Calculations on an O atom (bonded to 2 Ga and 1 Zn; to 2 Ga and 2 Zn without the defect; 2.27 Å from the defect) at an O vacancy holding two H (charge +2; as one H on metal and a hydroxyl; the missing O was bonded to 2 Ga and 2 Zn; nearest metals Zn at 1.5 Å, Ga at 1.9 Å, Zn at 2.2 Å, Ga at 2.3 Å and Ga at 3.3 Å) in amorphous In-Ga-Zn oxide (In:Ga:Zn = 1:3:2) with r²SCAN (remark: such values missed their lab check; a learned potential made the glass; the sign means little, as η is near 1) yield a quadrupole coupling C_Q of ¹⁷O of 5.02 MHz and a field-gradient asymmetry η of 0.95.
With B3LYP-D4/C-PCM, we obtain for the sixth intermediate in the aqueous cleavage of the Si-N bond of Si(NH2)3-N(SiH3)2 (a cluster model of silicon nitride) by water (helped by H3PO4) (3 further explicit waters, etchant at 1 mol/L, associative path; at this point: adduct) a Si-N distance (bond to the leaving group) of 1.992 Å.
Calculations on the N-H pair (N_O–Hᵢ) in cubic Y₂O₃ (q = +1, S = 1/2, approximately C1 symmetry) with r2SCAN on HSE06 geometries (remark: this charge is never the stable one) yield a net spin on all the H atoms of 0.04 electrons, a net spin on all the N atoms of 0.69 electrons, a net spin on all the O atoms of 0.25 electrons and a net spin on all the Y atoms of 0.02 electrons.
With DD-r2SCAN, we obtain for the Li-Mn pair (Li_Ga–Mn_Ga) in wurtzite GaN (No. 186) (ground-state configuration in each charge state) (remark: not checked against measurements) a lowest principal value of the elastic dipole (positive if it expands the crystal) (charge -1, Fermi level at the valence band top) of -1.1 eV, a middle principal value of the elastic dipole (positive if it expands the crystal) (charge -1, Fermi level at the valence band top) of -0.1 eV and a highest principal value of the elastic dipole (positive if it expands the crystal) (charge -1, Fermi level at the valence band top) of 4.2 eV.